Computed values

- Sc4ON3 in #221: r2SCAN meta-GGA lowest principal plasma energy 4.54 eV, ratio of the two largest principal plasma energies (smaller/larger) 1, fraction of incident solar radiation absorbed by a flat surface 51 %, daylight transmittance at a film thickness of 10 nm 93 %, −ε′/ε″ (633 nm) 0.00, power reflection coefficient at 633 nm 2 %
- Ge5S6 in #12: r2SCAN+D4 magnetic moment 0.00 μB/atom
- Na6Fe3(PO4)4 in #2: r2SCAN+U (remark: the magnetic order is undecided) site magnetic moment (max.) 3.50 Bohr magnetons, μ0M 0.14 T, energy by which FM order is favored over the best competing order -2.7 meV per magnetic atom
- Sc3AgN (310) in #221: r2SCAN meta-GGA surface energy 1.57 J m⁻²
- AgMg2InSe4 in #8: r2SCAN's bands fitted to HSE06's (with spin-orbit coupling) HSE06 band gap of the underlying bands, including spin–orbit coupling 1.15 eV
- NaAu4Ga2 (10-1) in #14: r2SCAN+rVV10 electron work function 3.68 eV
- pyrochlore Lu2Mn2O7: r2SCAN+U G 126 GPa, Young modulus 317 GPa
- LiGe2Br5 in #8: HSE06 hybrid DFT HSE06 maximum zone-center phonon frequency without the non-analytical term correction 302 1/cm
- LuScPd4Ag4 in Amm2: DFT (PBEsol) crystal density 10.87 g/cm³, energy relative to competing phases 7 meV atom⁻¹, Fermi-level density of states 0.18 per eV per atom
- LiFe4InO8 in F-43m, temperature: 300, grain: 50: Boltzmann equation in PET-OMat, on a structure that the potential relaxed and DFT didn't orientationally averaged lattice thermal conductivity κ_lat with grain-boundary scattering (d = 50 nm, T = 300 K, ML potential, BTE) 4.78 W/m-K
- Ca2PbO4 in #189: r2SCAN meta-GGA crystal density 6.18 g/cm³, energy relative to competing phases 50 meV atom⁻¹, energy of cohesion 4.93 eV atom⁻¹
- tuite (Ca3(PO4)2): HSE06 hybrid DFT calculated minimum direct energy gap 7.48 eV
- BaAg8 (021) in #63: DFT (PBEsol) surface energy 0.83 J m⁻²
- MnCo3 in P63/mmc, (20-21) surface: r2SCAN meta-GGA surface energy 1.01 J m⁻²
- AcGe3 in #166: r2SCAN meta-GGA crystal density 7.79 g/cm³, energy relative to competing phases 118 meV atom⁻¹, energy of cohesion 4.20 eV atom⁻¹, Fermi-level density of states 0.45 per eV per atom
- HoCu3CrTi3O12 in #1: r2SCAN+U cell volume per atom 10.8 Å^3/atom